DFT results

* NiZrF₆ (Fm3̄m): r²SCAN+rVV10 net magnetization 0.25 μ_B/atom
* MnCoN (Pnma): LDA net magnetization 1.02 μ_B/atom
* CuAsF₄ (Cmmm), at p = 8 GPa: BLYP net magnetization 0.00 μ_B/atom
* SbFeO₃ (R3c), +1% (0001) biaxial strain: PBEsol net magnetization 0.00 μ_B/atom